Calculated properties

At the r²SCAN level, the Be_In-P_In associate in zinc-blende indium(III) phosphide (charge 0, Cs symmetry, local vibrational mode: the 3rd highest of 13 found about its light atoms) (remark: further local modes may be missing) shows a mode kinetic energy fraction on the defect Be of 0.73, a mode KE fraction on one P (2.27 Å from defect Be) of 0.07, an E_kin(atom)/E_kin(mode) for one P at 2.31 Å from the defect P of 0.05, a mode KE fraction on one P at 2.24 Å from defect Be (higher of 2 values) of 0.03, a squared amplitude of the normalised mass-weighted eigenvector on a P atom 2.24 Å from the defect Be, smaller of 2 such values of 0.03 and a mode kinetic energy fraction on the defect P of 0.03. At the r²SCAN level, the Mg_Ga-Be_i associate in hexagonal gallium(III) nitride (charge +1, Cs symmetry, local vibrational mode: the 7th highest of 8, mostly of atoms other than the defect's Be, in a phonon gap) shows a fraction of the mode's kinetic energy on a nearby N atom of 0.05 and a mode kinetic energy fraction on the defect Be of 0.02. At the r²SCAN level, the F_O-Si_Y associate in C-type yttria (charge +2, C1 symmetry, local vibrational mode: the 4th highest of 4) shows a fractional contribution to the mode's kinetic energy from the largest contributor of 3 oxygen atoms 1.69 Å from the defect's silicon of 0.36, a fraction of the mode's kinetic energy on an O atom 1.69 Å from the defect's Si (2nd largest fraction among 3 such atoms) of 0.30, a fraction of the mode's kinetic energy on one O atom 1.68 Å from the defect Si atom of 0.13, a mode kinetic energy fraction on the defect Si of 0.11 and a fraction of the mode's kinetic energy on an O atom 1.69 Å from the defect's Si (3rd largest fraction among 3 such atoms) of 0.06.